First-principles data

Within PBEsol+DMFT at 600 K, Ni₁₂Bi₈O₃₇ (P23) (double counting: following, bands: pbesol, kelvin: 600) is found to have a magnetic-ion character at the poorer band edge in DMFT, set to 0 if gapless or if a wide band determines the gap of 0.00 %.